DFT results

gas-phase reaction Ir(thd)(cod) → Ir(thd) + cod, cod: 1,5-cyclooctadiene, thd: 2,2,6,6-tetramethyl-3,5-heptanedionato; ωB97M(2)//PBE0-D3(BJ) (remark: not checked against measurements); bond dissociation enthalpy at 298 K 516.5 kJ/mol
Se at the Pd site of monolayer PdSe2 in the pentagonal phase (free-standing); rev-vdW-DF2; most stable charge with Fermi level in mid gap 0.00 e